DFT results

[rev-vdW-DF2] (110) face of bare molybdenum, ordered monolayer of the sulfonic acid C8H18O3S (R-SO3H → RSO3* + ½ H2, R = octyl), 4.09 molecules/nm², 2 per cell (remark: this kind of calculation missed its lab check; such changes were mostly too negative): WF shift vs. uncoated substrate = -2.93 eV